Simulation summary

rev-vdW-DF2 run on W in place of one N atom in the top plane of the N-terminated ε-TaN(10-11) surface, W displaced from the lattice site after relaxation (remark: this method missed its lab check on pure metals; reference state: metastable, as a structure with a displaced host atom lies over 1 eV lower) finished: seg. energy (ref. like site at depth 4.8 Å, negative favors this site) = -5.23 eV
r2SCAN+rVV10 on rescaled rev-vdW-DF2 geometries run on Hf in place of one Ni atom 0.7 Å below the Si-terminated NiSi2(111) surface (remark: the same calculation in rev-vdW-DF2 missed its lab check on pure metals; reference state: a whole plane shifted sideways, so it may depend on the slab's size; reference state: metastable, as a structure with a displaced host atom lies lower) finished: seg. energy (ref. like site at depth 3.8 Å, negative favors this site) = -1.78 eV
PBEsol on r2SCAN geometries run on cubic platinum (Fm-3m, no. 225), Cd replacing Pt at the peak of the γ-surface path for a 1/6[11-2] displacement on (111) (remark: not checked against measurements) finished: segregation energy at the site closest to the fault plane (negative = bound) = -0.106 eV
r2SCAN run on cubic molybdenum (Im-3m, no. 229), Cd substituting for Mo at the (112) coherent twin boundary (remark: not checked against measurements) finished: segregation energy at the site closest to the fault plane (negative = bound) = -0.216 eV, ΔE_seg (most favorable site near the fault, negative = segregation favored) = -0.266 eV
PBEsol on rescaled r2SCAN geometries (VASP) run on cubic gallium(III) arsenide (F-43m, no. 216), substitutional Fe on the Ga site at the (111) intrinsic stacking fault, in the q = 0 charge state (remark: not checked against measurements) finished: segregation energy at the site closest to the fault plane (negative = bound) = -0.034 eV
r2SCAN (VASP) run on hexagonal silicon carbide (P6_3mc, no. 186), nitrogen substituting for silicon at a (0001) quadruple Shockley-type stacking fault, (4,4) in Zhdanov notation,, 4H, Zhdanov sequence towards the Si face, q = +1 (remark: not checked against measurements; uncertain by about 0.01 eV from the potential step across the fault) finished: energy change on moving the guest from a bulk cubic site on its lower-energy side of the polar fault to the site nearest the fault plane (negative if bound) = 0.179 eV, energy change on moving the guest from a bulk cubic site on its lower-energy side of the polar fault to the lowest-energy site near the fault (negative if bound) = 0.107 eV
r2SCAN run on Ag (Fm-3m), V on Ag's site at the top of the slip by 1/6[11-2] on (111) (remark: not checked against measurements) finished: segregation energy at the site closest to the fault plane (negative = bound) = 0.032 eV, ΔE_seg (most favorable site near the fault, negative = segregation favored) = 0.001 eV, change in fault energy per 1% of sites, estimated for a dilute random solid solution = 1.6 mJ/m²
RPBE on r2SCAN geometries run on hexagonal ruthenium metal (P6_3/mmc, no. 194), Cd replacing Ru at the peak of the γ-surface path for a 1/3[1-100] displacement on (0001) (remark: not checked against measurements; the reference site may not be converged) finished: segregation energy at the site closest to the fault plane (negative = bound) = -0.815 eV
RPBE on rescaled rev-vdW-DF2 geometries run on single Nb-for-Si substitution in the terminating Co/Si plane of CoSi(100) (remark: the same calculation in rev-vdW-DF2 missed its lab check on pure metals) finished: seg. energy (ref. like site at depth 4.4 Å, negative favors this site) = -0.37 eV
PBEsol on r2SCAN geometries run on hexagonal indium(III) nitride (P6_3mc, no. 186), He interstitial at the (0001) I1 stacking fault, in the q = 0 charge state (remark: not checked against measurements) finished: segregation energy at the lowest-energy site in the fault (negative = bound) = 0.332 eV, ΔE_seg (most favorable site near the fault, negative = segregation favored) = -0.001 eV
PBEsol on r2SCAN geometries run on Al3Sc (Pm-3m), Ge on Sc's site at the superlattice intrinsic stacking fault on (111), with a shift of 1/3[-1-12] (remark: not checked against measurements) finished: segregation energy at the site closest to the fault plane (negative = bound) = -0.392 eV
PBEsol on r2SCAN geometries run on cubic cadmium telluride (F-43m, no. 216), substitutional Cu on the Cd site at the (111) intrinsic stacking fault, in the q = -1 charge state (remark: not checked against measurements) finished: dopant segregation energy at the site closest to the fault plane, taken from the side of the polar fault with the lower dopant energy, negative values meaning segregation is favored = 0.040 eV, dopant segregation energy at the most favorable site near the fault, taken from the side of the polar fault with the lower dopant energy, negative values meaning segregation is favored = 0.022 eV
RPBE on r2SCAN geometries run on hexagonal titanium (P6_3/mmc, no. 194), In_Ti at the (0001) I2 stacking fault (remark: not checked against measurements) finished: segregation energy at the site closest to the fault plane (negative = bound) = -0.359 eV
RPBE on r2SCAN geometries run on RhAl (Pm-3m), V on Rh's site at the antiphase boundary on (110), with a shift of 1/2[1-11], after sliding sideways from the ideal structure (remark: not checked against measurements) finished: segregation energy at the site closest to the fault plane (negative = bound) = 0.001 eV
r2SCAN run on hexagonal gallium(III) nitride (P6_3mc, no. 186), Sb_Ga at the (0001) I2 stacking fault, in the q = 0 charge state (remark: not checked against measurements; a lower structure may be missing) finished: segregation energy at the site closest to the fault plane (negative = bound) = -0.064 eV, ΔE_seg (most favorable site near the fault, negative = segregation favored) = -0.069 eV, change in fault energy per 1% of sites, estimated for a dilute random solid solution = -1.4 mJ/m²
r2SCAN (VASP) run on hexagonal silicon (P6_3/mmc, no. 194), S substituting for Si at the I3-type (T2) stacking fault on the (0001) plane, in the q = 0 charge state (remark: not checked against measurements) finished: segregation energy at the site closest to the fault plane (negative = bound) = 0.107 eV, ΔE_seg (most favorable site near the fault, negative = segregation favored) = -0.015 eV, change in fault energy per 1% of sites, estimated for a dilute random solid solution = 7.1 mJ/m²
r2SCAN run on cubic indium(III) arsenide (F-43m, no. 216), cadmium on an indium site at an antiphase domain boundary lying on (110), after in-plane rigid-body translation from the ideal configuration, in the -1 charge state (remark: not checked against measurements) finished: segregation energy at the site closest to the fault plane (negative = bound) = 0.149 eV, ΔE_seg (most favorable site near the fault, negative = segregation favored) = -0.062 eV
r2SCAN run on Rh (Fm-3m), Te on Rh's site at the top of the slip by 1/6[11-2] on (111) (remark: not checked against measurements) finished: segregation energy at the site closest to the fault plane (negative = bound) = -0.263 eV, change in fault energy per 1% of sites, estimated for a dilute random solid solution = -16.7 mJ/m²
RPBE on r2SCAN geometries run on cubic tungsten (Im-3m, no. 229), Be replacing W at the peak of the γ-surface path for a 1/2[11-1] displacement on (112) (remark: not checked against measurements; the reference site may not be converged) finished: segregation energy at the site closest to the fault plane (negative = bound) = -0.925 eV
RPBE on rescaled rev-vdW-DF2 geometries run on substitutional Mo on one Si site 2.7 Å below the Si-terminated IrSi(011) surface, lattice parameters b < a < c (remark: the same calculation in rev-vdW-DF2 missed its lab check on pure metals; a whole plane shifted sideways, so it may depend on the slab's size; reference state: a whole plane shifted sideways, so it may depend on the slab's size) finished: seg. energy (ref. like site at depth 4.5 Å, negative favors this site) = -0.14 eV
HSE06 on r2SCAN geometries (VASP) run on cubic gallium(III) phosphide (F-43m, no. 216), substitutional N on the P site at the (111) intrinsic stacking fault, in the q = 0 charge state (remark: not checked against measurements) finished: segregation energy at the site closest to the fault plane (negative = bound) = 0.022 eV, ΔE_seg (most favorable site near the fault, negative = segregation favored) = 0.006 eV
r2SCAN+rVV10 on rescaled rev-vdW-DF2 geometries run on B_Ta defect 3.3 Å beneath the Si-terminated (10-12) surface of TaSi2, B displaced from the lattice site after relaxation (remark: the same calculation in rev-vdW-DF2 missed its lab check on pure metals; metastable, as the impurity lies lower away from the site; reference state: metastable, as the impurity lies lower away from the site) finished: seg. energy (ref. like site at depth 4.2 Å, negative favors this site) = -1.02 eV
PBEsol on r2SCAN geometries run on cubic aluminum arsenide (F-43m, no. 216), substitutional Si on the Al site at the (111) intrinsic stacking fault, in the q = +1 charge state (remark: not checked against measurements) finished: dopant segregation energy at the site closest to the fault plane, taken from the side of the polar fault with the lower dopant energy, negative values meaning segregation is favored = 0.037 eV, dopant segregation energy at the most favorable site near the fault, taken from the side of the polar fault with the lower dopant energy, negative values meaning segregation is favored = 0.006 eV
HSE06 on r2SCAN geometries run on hexagonal zinc(II) oxide (P6_3mc, no. 186), He occupying an interstitial site at the IDB* polarity inversion boundary parallel to (10-10), in the q = 0 charge state (remark: not checked against measurements) finished: segregation energy at the lowest-energy site in the fault (negative = bound) = -0.281 eV